With r2SCAN meta-GGA, we obtain for Pd-doped Σ5 (310)[001] symmetric tilt grain boundary of bcc Mo (one solute per 0.78 nm² of GB, occupying the Mo site that is most compressed) (remark: this method missed its lab check) an E_seg relative to a substitutional site in bulk Mo (negative if bound) of -0.02 eV.
Calculations on V at the Mo(110)/TiN(111) coincidence interface with Ti-terminated TiN (0.98 nm² of interface per solute atom, surface cell ratio 14:13, relative rotation 0.8°, residual TiN strain 0.2% / -2.7%) with RPBE (remark: not checked against measurements; an idealized interface, with no sites tried inside the TiN) yield a segregation energy at the preferred site with respect to the substitutional position in bulk Mo (negative = exothermic) of 0.06 eV.